Simulation summary

At the rev-vdW-DF2//r²SCAN+rVV10 level, the reaction [C6H5O3P]H* + Ru(EtCp)2 → [C6H5O3P]Ru(EtCp)* + EtCpH (Ru(EtCp)2 = bis(ethylcyclopentadienyl)ruthenium) at a full inhibitor layer of phenylphosphonic acid (bound by PhPO3H2 → PC6H6O3* + ½ H2; 1.9 per nm²) on bare Ru(0001) slab (1.57 nm² cell) (remark: not checked against measurements; from a constrained structure, not a true saddle) shows an apparent barrier (transition state vs. separated reactants) of 0.13 eV and an E<sub>a</sub> from the adsorbed state of 1.17 eV.
According to transition-state theory on r²SCAN+rVV10, the reaction Ru(chd)(CO)3 → Ru(chd)(CO)2* + CO* (Ru(chd)(CO)3 = tricarbonyl(1,3-cyclohexadiene)ruthenium) at a full inhibitor layer of aniline (bound by aniline → C6H6N* + ½ H2; 4.5 per nm²) on bare TiN(100) (1.78 nm² cell, gas at 10 Pa) (remark: not checked against measurements; from a constrained structure, not a true saddle; with estimated vibrations) has an Arrhenius activation energy at 250 °C, relative to the adsorbed state of 4.47 eV, a log10 of the frequency factor for reaction of the adsorbed molecule in s⁻¹ at 250 °C of 11.3, a base-10 logarithm of the unimolecular rate constant from the adsorbed state in s⁻¹ at 250 °C of -31.7 and a base-10 logarithm of the reactive sticking coefficient, 250 °C of -46.0.